{"formula": "orthorhombic RbTl2MgF5", "sg": "Immm, No. 71", "xc": "DFT (r2SCAN)", "EFG V_zz (Mg) [×10²¹ V/m²]": -0.122, "η_Q(Mg)": 0.93, "magnitude of C_Q(Mg) [MHz]": 0.585, "highest pure quadrupole resonance frequency of magnesium [MHz]": 0.157}
{"formula": "K2TlHgBr5", "sg": "Cmc21", "xc": "r²SCAN+rVV10", "EFG V_zz (Tl) [×10²¹ V/m²]": -13.5, "η_Q(Tl)": 0.69}
{"formula": "tetragonal Nb2Pt9Ga", "sg": "P4/mmm, No. 123", "xc": "DFT (r2SCAN)", "EFG V_zz (Nb) [×10²¹ V/m²]": 1.86, "η_Q(Nb)": 0.00, "magnitude of C_Q(Nb) [MHz]": 14.4, "highest pure quadrupole resonance frequency of niobium [MHz]": 2.40, "EFG V_zz (Ga) [×10²¹ V/m²]": 1.18, "η_Q(Ga)": 0.00}
{"formula": "hexagonal DyZnGa", "sg": "P63/mmc, No. 194", "xc": "DFT (r2SCAN)", "EFG V_zz (Zn) [×10²¹ V/m²]": 7.36, "η_Q(Zn)": 0.00, "magnitude of C_Q(Zn) [MHz]": 21.7, "highest pure quadrupole resonance frequency of zinc [MHz]": 6.51, "EFG V_zz (Ga) [×10²¹ V/m²]": 4.28, "η_Q(Ga)": 0.00}
{"formula": "orthorhombic MgAgZnGa2", "sg": "Cmcm, No. 63", "xc": "DFT (r2SCAN)", "EFG V_zz (Zn) [×10²¹ V/m²]": 1.05, "η_Q(Zn)": 0.90, "magnitude of C_Q(Zn) [MHz]": 3.09, "highest pure quadrupole resonance frequency of zinc [MHz]": 0.831, "EFG V_zz (Ga) [×10²¹ V/m²]": 3.84, "η_Q(Ga)": 0.57}
{"formula": "orthorhombic TaWS4", "sg": "Cmm2, No. 35", "xc": "r²SCAN+rVV10", "EFG V_zz (Ta) [×10²¹ V/m²]": -14.5, "η_Q(Ta)": 0.14, "magnitude of C_Q(Ta) [MHz]": 1111, "highest pure quadrupole resonance frequency of tantalum [MHz]": 238, "EFG V_zz (W) [×10²¹ V/m²]": -15.9, "η_Q(W)": 0.14}
{"formula": "tetragonal Ca2MnPd7P3", "sg": "I-4m2, No. 119", "xc": "DFT (r2SCAN)", "EFG V_zz (Ca) [×10²¹ V/m²]": 0.83, "η_Q(Ca)": 0.58, "magnitude of C_Q(Ca) [MHz]": 0.818, "highest pure quadrupole resonance frequency of calcium [MHz]": 0.169, "EFG V_zz (Mn) [×10²¹ V/m²]": 0.42, "η_Q(Mn)": 0.00}
{"formula": "rhombohedral Ti5C4O", "sg": "R-3m, No. 166", "xc": "DFT (r2SCAN)", "EFG V_zz (O) [×10²¹ V/m²]": -0.79, "η_Q(O)": 0.00, "magnitude of C_Q(O) [MHz]": 0.490, "highest pure quadrupole resonance frequency of oxygen [MHz]": 0.147}
{"formula": "tetragonal Fr2PdH4", "sg": "P42/mnm, No. 136", "xc": "r²SCAN+rVV10", "EFG V_zz (Fr) [×10²¹ V/m²]": 10.4, "η_Q(Fr)": 0.00}
{"formula": "orthorhombic Ta2PdS5", "sg": "Cmcm, No. 63", "xc": "r²SCAN+rVV10", "EFG V_zz (Ta) [×10²¹ V/m²]": 7.00, "η_Q(Ta)": 0.86, "magnitude of C_Q(Ta) [MHz]": 537, "highest pure quadrupole resonance frequency of tantalum [MHz]": 106}
{"formula": "Sr7CaRh2O12", "sg": "R32", "xc": "DFT (r2SCAN)", "EFG V_zz (Ca) [×10²¹ V/m²]": -5.71, "η_Q(Ca)": 0.08, "magnitude of C_Q(Ca) [MHz]": 5.63, "highest pure quadrupole resonance frequency of calcium [MHz]": 1.21, "EFG V_zz (Rh) [×10²¹ V/m²]": -16.6, "η_Q(Rh)": 0.28}
{"formula": "rhombohedral SrCa2LaAg4", "sg": "R-3m, No. 166", "xc": "DFT (r2SCAN)", "EFG V_zz (Sr) [×10²¹ V/m²]": -0.17, "η_Q(Sr)": 0.00, "magnitude of C_Q(Sr) [MHz]": 1.28, "highest pure quadrupole resonance frequency of strontium [MHz]": 0.213, "EFG V_zz (Ca) [×10²¹ V/m²]": 0.03, "EFG V_zz (La) [×10²¹ V/m²]": 1.31}